formula	space group	system	method	remark	result
O_i defect in amorphous In-Ga oxide, cation ratio In:Ga = 2:1	-	local structure when q = 0: peroxide unit, O–Ga/O–In = 1.88/2.39 Å for one O and 1.90/2.23 Å for the other	r2SCAN meta-GGA	a learned potential made the glass; not checked against measurements, and a related check on crystals missed; a single hole may be bound too weakly; one site in one model; a lower form of another sort isn't counted	(-/0) level's depth below the conduction band minimum 0.22 eV; (2-/-) level's depth below the conduction band minimum 1.00 eV; (-/0) level relative to the valence band maximum 0.86 eV; (2-/-) level relative to the valence band maximum 0.08 eV
clean (110) surface of tungsten	-	reaction [C4H7O]* + Ru(tmm)(CO)3 → [C4H7O]Ru(tmm)(CO)2* + CO (Ru(tmm)(CO)3 = tricarbonyl(trimethylenemethane)ruthenium) at a full inhibitor layer of butanal (bound by butanal → C4H7O* + ½ H2; 4.0 per nm²), 1.48 nm² surface unit cell, gas-phase pressure of 10 Pa	transition-state theory on r2SCAN+rVV10	not checked against measurements; from a constrained structure, not a true saddle; with estimated vibrations	log10(ν / s⁻¹) of the reaction out of the adsorbed state at 250 °C 10.3; log k (base 10, k in s⁻¹) for the surface reaction from the adsorbed state at 250 °C -17.2
hcp Ru(0001) / 7 C atoms nm⁻² / hcp Ru(0001)	-	stack order bottom → top, close-packed rows ∥	r2SCAN meta-GGA	an idealized interface	carbon net Bader charge per unit area -6.1 e/nm²
aqueous cleavage of the Si-O bond of SiF3-OB(OH)3⁻ (a cluster model of borosilicate glass) by F⁻	-	3 additional explicit water molecules, 1 M etchant, associative mechanism	ωB97M-V/SMD//B3LYP-D4	this method missed its lab check; continuum solvation is poor at so high a charge	maximum Gibbs energy rise from the reactants or any minimum to a later transition state at 25 °C 49.5 kJ mol⁻¹; log10(k_Eyring/s⁻¹) per bond at 25 °C with 1 mol/L etchant 4.1; common logarithm of the per-bond second-order rate constant k2 in L mol⁻¹ s⁻¹ (Eyring theory, 25 °C, infinite dilution) 4.6
tetragonal (P42/nmc) phase of Hf0.5Zr0.5O2 with cation-site V on 12.5% of cation sites and anion-site N on 6.25% of anion sites	-	stress-free, Hf14Zr14V4O60N4 SQS supercell, one configuration	HSE06 hybrid DFT	not checked against measurements; the tetragonal cell is distorted, and is tetragonal only on average	smallest of the three pseudocubic lattice parameters 5.047 Å; bpc (apc ≤ bpc ≤ cpc) 5.054 Å; longest edge of the pseudocubic cell 5.253 Å
a Si dangling bond (backed by two O and one Si) near the interface of SiO2 on Si(001) (model 2)	-	0.9 Å into the amorphous SiO2 from interface 1, total charge 0, reaction: Si• + NH3 → Si-NH2 + H	RPBE	one path at one site in one model; the bonds that change differ from those named; the released atom ends up bonded, not free; not checked against measurements	TS energy referenced to the separated reactants, neutral dangling bond and gas-phase NH3 1.12 eV
the gas-phase dissociative ionization e⁻ + HNiPr2 → NiPr2 + H⁺ + 2 e⁻	-	parent molecule: diisopropylamine	r2SCAN-D4//ωB97X-D3(BJ)	-	thermochemical onset at 0 K 17.33 eV
CaSi	Cmcm	interstitial Si	RPBE + transition-state theory with r2SCAN vibrations	the same calculation in r2SCAN missed its lab check on diffusion in compounds; a lower path may exist	log10 Dd ∥ a (defect diffusivity in cm²/s, T = 300 °C) -7.5
a-SiO2 with 4.1 OH/nm²	-	reaction O-H* + O-SiCl3* → (O)2SiCl2* + HCl (later ligand exchange; following O-H* + SiCl4 → O-SiCl3* + HCl; the grafted Si is bonded to one O of the surface), 1.45 nm² simulation cell	transition-state theory on r2SCAN+rVV10	this method missed its lab check on barriers; one patch of a glass that a learned potential made	common logarithm of the reaction rate constant over the barrier (s⁻¹) at T = 100 °C -2.4; common logarithm of the reaction rate constant over the barrier (s⁻¹) at T = 200 °C 0.5; common logarithm of the reaction rate constant over the barrier (s⁻¹) at T = 300 °C 2.3; common logarithm of the reaction rate constant over the barrier (s⁻¹) at T = 400 °C 3.6
bixbyite indium oxide	-	arsenic dopant on an oxygen site, charge state +1, As relaxed off-center	r2SCAN meta-GGA	-	on-site spring constant k_min of arsenic in the most compliant direction 9.3 eV/Å²; As self-force constant in the principal direction of intermediate stiffness 16.1 eV/Å²; largest eigenvalue of the on-site force-constant matrix of As 24.0 eV/Å²
amorphous InGaZnO4 of low density (4.75 g/cm³)	-	O atom (bonded to 2 Ga and 1 Zn; 2.84 Å from the defect) at an O vacancy holding one H (charge -1; as H on metal; the missing O was bonded to 2 In and 1 Ga; nearest metals Ga at 1.9 Å, In at 2.0 Å, In at 3.1 Å, Zn at 3.1 Å and In at 3.8 Å)	HSE06 on r2SCAN geometries	such values missed their lab check; a learned potential made the glass; it may ionize in a larger cell; metals trap two of the electrons, and in HSE06 such forms are almost never as stable as charge +1	¹⁷O quadrupolar coupling constant C_Q 5.32 MHz
wurtzite AlN with Mg on 8.33% of the cation sites and Zr on 8.33% of the cation sites	-	(0001) film at -3% biaxial strain, one quasi-random Al40Mg4Zr4N48 cell	DFT (PBEsol)	the same calculation in r2SCAN+rVV10 missed its lab check	electromechanical coupling factor kt² 5.0 %
a-Al2O3 (7.2 OH/nm²)	-	reaction O-H* + MoO2Cl2 → O-MoO2Cl* + HCl at a full inhibitor layer of (dimethylamino)trimethylsilane (bound by SiMe3(NMe2) + H* → SiC3H9* + C2H7N; 2.7 per nm²), 1.11 nm² surface unit cell, gas-phase pressure of 10 Pa	transition-state theory on optB88-vdW//r2SCAN+rVV10	not checked against measurements; one patch of a glass that a learned potential made; the slab has a lower form; with estimated vibrations	Arrhenius activation energy for reaction from the adsorbed state (400 °C) 0.70 eV; log k (base 10, k in s⁻¹) for the surface reaction from the adsorbed state at 400 °C 6.5; log10 kr (reverse reaction, kr in s⁻¹) at 400 °C 12.1; log10 of the reactive sticking coefficient at 400 °C -5.2
the gas-phase dissociative electron attachment e⁻ + CHF2CN → CHFCN⁻ + F	-	parent molecule: difluoroacetonitrile	B2GP-PLYP-D3(BJ)//ωB97X-D3(BJ)	not checked against measurements	thermochemical onset at 0 K 2.95 eV
one Mn atom on free-standing monolayer 1H-TaS2 with two S vacancies, one in each face and as close as they can be	-	-	rev-vdW-DF2	the same calculation in r2SCAN+rVV10 missed its lab check	−ΔE_ads at the most stable site, relative to the free atom 3.49 eV; transition-state energy for penetration relative to the free atom -1.67 eV; ΔE at the most stable site vs. bulk Mn 0.45 eV; ETS for penetration vs. bulk Mn 2.27 eV; most favourable site energy, adatom on the perfect sheet taken as zero 0.13 eV; relative energy of the pass-through transition state (zero: adatom on pristine sheet) 1.95 eV
LaOs2Si2	#139	-	HSE06 hybrid DFT	not checked against measurements	ballistic conductance per unit area across the (001) plane 0.617 ×10¹⁵ S/m²; ballistic conductance per unit area across the (100) plane 0.352 ×10¹⁵ S/m²; ballistic conductance per unit area across the (110) plane 0.357 ×10¹⁵ S/m²; ballistic conductance per unit area across the (101) plane 0.404 ×10¹⁵ S/m²; ballistic conductance per unit area across the (111) plane 0.367 ×10¹⁵ S/m²; orientation-averaged ballistic conductance per unit area 0.448 ×10¹⁵ S/m²
gaseous TaO(OH)3	-	name: trihydroxooxotantalum	ωB97M-V//ωB97X-D3(BJ)	the ion is at best metastable	proportion of Ta 5d character in the extra electron's orbital in the optimised anion structure 49 %; proportion of Ta 6s character in the extra electron's orbital in the optimised anion structure 29 %; proportion of O 2p character in the extra electron's orbital in the optimised anion structure 15 %; fraction of the relaxed anion's excess-electron orbital outside the occupied free-atom shells 6 %; RMS radius of the excess-electron orbital in the relaxed anion 1.9 Å
the gas-phase dissociation AlCl3(NHMe2)⁻ → AlCl2(NHMe2) + Cl⁻	-	-	ωB97M-V//ωB97X-D3(BJ)	not checked against measurements; the ion is at best metastable; a dipole-bound anion wouldn't show in this basis	dissociation energy D_0 1.56 eV
an adlayer of atomic C on Si-terminated tetragonal WSi2(112)	-	1.24 nm² cell	rev-vdW-DF2	-	work function at a coverage of 0.8 per nm² 4.68 eV; mean Bader charge per adsorbate at 0.8 per nm² -1.98 e
tungsten carbide	#187	interstitial cobalt diffusion	RPBE on r2SCAN geometries	not checked against measurements	migration barrier within the (001) plane 3.06 eV; upper bound on the barrier to 3D long-range migration, Em 5.28 eV; dissolution energy of Co at the rate-limiting saddle point (reference: bulk cobalt) 8.62 eV
beta-Si3N4 (0001) surface, 6.0 NH2/nm² + 6.0 NH/nm²	-	reaction N-HfCl(NH2)2* + NH3 → N-Hf(NH2)3* + HCl (co-reactant's ligand exchange; following N-H* + HfCl4 → N-HfCl3* + HCl and then N-HfCl3* + NH3 → N-HfCl2(NH2)* + HCl and then N-HfCl2(NH2)* + NH3 → N-HfCl(NH2)2* + HCl; the grafted Hf is bonded to one N and three NH2 of the surface), 1.50 nm² simulation cell	r2SCAN+rVV10	not checked against measurements	precursor-state adsorption energy before reaction (negative = bound) -0.49 eV; reaction energy ΔE, separated reactants → separated products 1.60 eV; energy of the adsorbed products relative to the separated reactants, before desorption -0.20 eV; E_des of the gaseous product 1.79 eV
gas-phase reaction HfH4 + NH3 → HfH3(NH2) + H2	-	-	transition-state theory on r2SCAN-D4//PBE0-D3(BJ)	not checked against measurements; the reactants first form a complex; the barrier from the reactants' complex may be much higher; at the collision or kT/h limit	log10 of the rate per molecule in s⁻¹ at a co-reactant partial pressure of 100 Pa and 200 °C 7.0; log10 of the rate per molecule in s⁻¹ at a co-reactant partial pressure of 100 Pa and 300 °C 6.9; log10 of the rate per molecule in s⁻¹ at a co-reactant partial pressure of 100 Pa and 400 °C 6.9
disordered RuO2 layer on Ru(0001), with 3.8 OH per nm² (a model of ruthenium's native oxide)	-	reaction O-H* + WF6 → O-WF5* + HF, 1.57 nm² surface unit cell, gas-phase pressure of 10 Pa	transition-state theory on optB88-vdW//r2SCAN+rVV10	r2SCAN+rVV10 missed its lab check on sticking probabilities; a lower path may exist; includes a rearrangement of the surface; its electronic state is in doubt; one patch of a glass that a learned potential made; other bonds change too; with estimated vibrations	log10 of the net rate per site in s⁻¹ at 150 °C, ignoring competing reactions 1.1; log10 of the net rate per site in s⁻¹ at 250 °C, ignoring competing reactions 0.8; log10 of the net rate per site in s⁻¹ at 350 °C, ignoring competing reactions 0.7; log10 of the net rate per site in s⁻¹ at 450 °C, ignoring competing reactions 0.6
sp²-hybridized amorphous BN	-	one N2 molecule, static, min.-energy site, 1 cell, d(center–nearest atom) = 3.06 Å in pristine glass, min. contact d(N···N) = 3.09 Å	r2SCAN+rVV10	the glass is a bond-switching model; for the intact gas, which may also react with the glass	highest harmonic normal-mode frequency of the gas species with the glass network fixed 2470 1/cm; 2nd highest harmonic frequency of the guest (host atoms fixed) 160 1/cm; 3rd highest harmonic vibrational wavenumber of the guest in the rigid glass 140 1/cm; 4th highest harmonic eigenfrequency of the guest with the glass immobilised 100 1/cm; 5th highest harmonic eigenfrequency of the guest with the glass immobilised 50 1/cm; 6th highest harmonic eigenfrequency of the guest with the glass immobilised 40 1/cm